First-principles data

formula; functional; remark; result
Fm-3m NaCl(100) on P41212 TeO2(100); r2SCAN+rVV10; -; "ideal work of separation 0.249 J m⁻²; shortest distance across the interface 2.36 Å; interface dipole potential 0.522 eV"
Pr2O3 (110) [Ia-3] covered by CdF2 (110) [Fm-3m]; r2SCAN+rVV10; -; "ideal work of separation 2.12 J m⁻²; shortest distance across the interface 2.13 Å; interface dipole potential 1.69 eV"
CsPbBr3 (100) [Pm-3m] covered by LaOCl (001) [P4/nmm]; r2SCAN+rVV10; -; "ideal work of separation 0.341 J m⁻²; shortest distance across the interface 2.84 Å; interface dipole potential 0.429 eV"
MoTe2 (0001) [P63/mmc] covered by AgAlSe2 (101) [I-42d]; r2SCAN+rVV10; -; "ideal work of separation 0.267 J m⁻²; shortest distance across the interface 3.02 Å; interface dipole potential 0.339 eV"
I-43d Bi4Si3O12(110) on I23 Bi12GeO20(110); r2SCAN+rVV10; -; "ideal work of separation 0.825 J m⁻²; shortest distance across the interface 2.14 Å; interface dipole potential 0.401 eV"
GaSe homobilayer (parent space group 194); r2SCAN+rVV10; this method failed a lab check: work of separation; W_sep 0.239 J m⁻²
RbO (011) [Immm] covered by Lu2Si2O7 (110) [C2/m]; r2SCAN+rVV10; -; "ideal work of separation 0.590 J m⁻²; shortest distance across the interface 2.05 Å; interface dipole potential 2.72 eV"
Pna21 MgGeN2(100) on Pmc21 ScAlN2(110) [wurtzite (10-10)], fit 2; r2SCAN+rVV10; -; "ideal work of separation 3.87 J m⁻²; shortest distance across the interface 1.87 Å; interface dipole potential 1.07 eV"